the gas-phase abstraction NbF5 + SiCl3 → NbF4 + SiCl3F by transition-state theory with Eckart tunneling on ωB97M-V//ωB97X-D3(BJ) (remark: not checked against measurements) -> log10 of the ratio of reaction rate to collision rate at 100 °C in the high-pressure limit -6.7, log10 of the ratio of reaction rate to collision rate at 200 °C in the high-pressure limit -6.5, log10 of the ratio of reaction rate to collision rate at 300 °C in the high-pressure limit -6.4, log10 of the ratio of reaction rate to collision rate at 400 °C in the high-pressure limit -6.2
gas-phase ligand exchange WH2Cp2 + Zn(C2H5)2 → WH(C2H5)Cp2 + ZnH(C2H5) by transition-state theory with Eckart tunneling on ωB97M-V//ωB97X-D3(BJ) (remark: not checked against measurements; part of the path wasn't followed, so the barrier may be higher) -> log10 of the ratio of reaction rate to collision rate at 100 °C in the high-pressure limit -24.5, log10 of the ratio of reaction rate to collision rate at 200 °C in the high-pressure limit -20.7, log10 of the ratio of reaction rate to collision rate at 300 °C in the high-pressure limit -18.3, log10 of the ratio of reaction rate to collision rate at 400 °C in the high-pressure limit -16.5